Computed values

Formula; Symmetry; Theory; Result
Sr3Mn2N4; Pnna; r²SCAN; "nearest neighbours (Mn–N) 1.82 Å; nearest neighbours (Sr–N) 2.54 Å"
Ge2IrRu; Pmc21; r²SCAN; energy of formation -0.28 eV/atom
CaLa2Sc; P4/mmm; r²SCAN; "states at the Fermi level per eV per atom of its element (Ca 3d) 0.59; states at the Fermi level per eV per atom of its element (La 5d) 1.19; states at the Fermi level per eV per atom of its element (La 4f) 0.11; states at the Fermi level per eV per atom of its element (Sc 3d) 0.96"
K3NpS8Sm3; R-3m; r2SCAN+rVV10; "electron density of states mass 7.0 m_e; effective density of conduction states at 300 K 4.7e+20 per cm³; distance to the next conduction band of its spin 0.04 eV; hole mass 8.6 m_e; hole density of states mass 6.4 m_e; effective density of valence states at 300 K 4e+20 per cm³"
InNb2Ti; P4/mmm; r²SCAN; "unscreened plasma energy of free electrons 4.17 eV; least unscreened plasma energy over polarisations 3.51 eV; lowest plasmon 18.14 eV; plasmonic quality −ε1/ε2 at 633 nm 0.01; sunlight absorbed by an opaque piece 39 %; daylight through a 10 nm film 18 %"
Al5CuSc; P4/mmm; r²SCAN; "states at the Fermi level per eV per atom of its element (Sc 3d) 0.51; states at the Fermi level per eV per atom of its element (Cu 3d) 0.084; states at the Fermi level per eV per atom of its element (Al 3p) 0.17"
In3MgY5; P63/mcm; r²SCAN; energy of formation -0.51 eV/atom
Ca2CoSi2; C2/m; r²SCAN; "shear modulus 44.1 GPa; Young's modulus 106 GPa; Poisson ratio 0.20; density 3.26 g/cm³; hydrostatic bulk modulus 57.0 GPa; universal anisotropy index 0.90"